Simulation summary

Within DFT (r2SCAN), LiCuAl₂S₄ (space group #82) is found to have a calculated Eg of 2.72 eV.

Within optPBE-vdW, 4H-Ge (space group P63/mmc) (+3.6% biaxial strain in the (11-20) plane) is found to have a calculated Eg of 0.00 eV.

Within DFT (PBEsol), Al2PAs (space group Pmc21) (+1% uniaxial strain along [100]) is found to have a calculated Eg of 1.56 eV.

In₃Al₂P₄Sb (space group #44) was studied in DFT (PBEsol), where its calculated Eg equals 0.50 eV.

Within DFT (PBEsol), TiV₄AlC₂ (space group #187) is found to have a calculated Eg of 0.00 eV.

Within hybrid DFT (HSE06), cubic Sr2Si (space group Fm-3m) is found to have a calculated Eg of 0.79 eV.

Within PBEsol0, InAlPSb (space group #160) (uniaxial [11̄00] strain of +2.4%, laterally clamped) is found to have a calculated Eg of 0.62 eV.

Te5Se3O18 (space group R3) was studied in HSE06+D3(BJ), where its calculated Eg equals 3.53 eV.